Compound & Space group & System & Theory & Remark & Photon energy at α = 1 × 10⁴ cm⁻¹ including spin-orbit coupling (SOC) [eV] \\
\hline
Li11Ta3O9F4 & Cm & gap: HSE06, wavelength: 589, thickness: 500 & r2SCAN with spin-orbit coupling, by independent particles and with the shift to HSE06's gap, where absorption reaches 1 per μm & - & 2.88 \\
NiGe$_{2}$Se$_{4}$ & P2/m & gap: HSE06, wavelength: 1550, thickness: 500 & PBE with spin-orbit coupling, by independent particles and with the shift to HSE06's gap, where absorption reaches 1 per μm & by direct transitions alone, 0.74 eV above the indirect gap & 2.02 \\
Ba$_{2}$OTe & P4/nmm & gap: HSE06, wavelength: 589, thickness: 500 & r2SCAN with spin-orbit coupling, by independent particles and with the shift to HSE06's gap, where absorption reaches 1 per μm & - & 2.64 \\
Al$_{2}$GaAsSe$_{3}$ & Cm & gap: HSE06, wavelength: 589, thickness: 500 & r2SCAN with spin-orbit coupling, by independent particles and with the shift to HSE06's gap, where absorption reaches 1 per μm & by direct transitions alone, 0.58 eV above the indirect gap & 2.31 \\
NaKSb$_{2}$S$_{4}$ & C2 & gap: HSE06, wavelength: 589, thickness: 500 & r2SCAN with spin-orbit coupling, by independent particles and with the shift to HSE06's gap, where absorption reaches 1 per μm & 0.37 eV above the gap & 2.20 \\
Au$_{3}$AgSe$_{2}$ & R$\bar{3}$m & gap: HSE06, wavelength: 589, thickness: 500 & r2SCAN with spin-orbit coupling, by independent particles and with the shift to HSE06's gap, where absorption reaches 1 per μm & by direct transitions alone, 0.41 eV above the indirect gap & 1.81 \\
Sn$_{2}$LuCsO$_{6}$ & Cmcm & gap: HSE06, wavelength: 589, thickness: 500 & r2SCAN with spin-orbit coupling, by independent particles and with the shift to HSE06's gap, where absorption reaches 1 per μm & by direct transitions alone, 0.28 eV above the indirect gap & 4.54 \\